Calculated properties

Task: estimate the r2SCAN result for CdPd₂Zn (No. 139) (no spin).
Answer: B_0 141 GPa

Task: estimate the r2SCAN+rVV10 result for Br₂ORb₄ (No. 139).
Answer: B_0 17 GPa

Q: What does r2SCAN+rVV10 give for Bi₂Ca₄O (No. 139)?
A: The B_0 is 51 GPa.

Task: estimate the r2SCAN result for CaZnSn (P-6m2).
Answer: B_0 46 GPa

Task: estimate the r2SCAN result for Mn2NiCu (Fm-3m).
Answer: B_0 135 GPa

Q: What does PBE give for GaPdPtSc (No. 216)?
A: The B_0 is 139 GPa.

Task: estimate the r2SCAN result for Al₂Be₃Ni (No. 63).
Answer: B_0 145 GPa

Task: estimate the r2SCAN result for Co₂SnU₂ (No. 55).
Answer: B_0 97 GPa

Task: estimate the r2SCAN result for 2H-LiNbSe₂.
Answer: B_0 71 GPa

Q: What does r2SCAN+rVV10 give for C₄K₃Pt₂Rb (No. 156)?
A: The B_0 is 45 GPa.

Task: estimate the r2SCAN+U result for Rb2KVF6 (P21/c).
Answer: B_0 41 GPa

Task: estimate the r2SCAN result for AlO₆ReRu (No. 102).
Answer: B_0 265 GPa

Q: What does r2SCAN give for Os2MnSb (Fm-3m)?
A: The B_0 is 239 GPa.

Q: What does PBE give for MgAgGe (P4/nmm)?
A: The B_0 is 64 GPa.

Task: estimate the r2SCAN result for AuAlS2 (P63/mmc).
Answer: B_0 88 GPa

Q: What does PBE give for BEuNi₄ (No. 191)?
A: The B_0 is 139 GPa.

Task: estimate the r2SCAN result for Zr5Ni4Al (P4/m).
Answer: B_0 141 GPa

Q: What does r2SCAN give for IrSn₂ (No. 225) (no spin)?
A: The B_0 is 129 GPa.

Q: What does r2SCAN give for Al₂BaO₆Th (No. 123)?
A: The B_0 is 203 GPa.

Q: What does r2SCAN give for IPdTe (No. 131)?
A: The B_0 is 30 GPa.

Q: What does r2SCAN+rVV10 give for As₃BaGdTh (No. 156)?
A: The B_0 is 67 GPa.

Q: What does r2SCAN+U give for MnO₄Ti (No. 113)?
A: The B_0 is 238 GPa.

Task: estimate the r2SCAN result for Hf₄Li₂Mg₂Os₃ (No. 139) (no spin).
Answer: B_0 65 GPa

Q: What does r2SCAN+rVV10 give for As₃K₂LiO₁₈Te₃ (No. 143)?
A: The B_0 is 58 GPa.